{"formula": "TiMo4RuAs4", "sg": "P4/m", "xc": "r2SCAN", "net spin moment [μB/atom]": 0.29}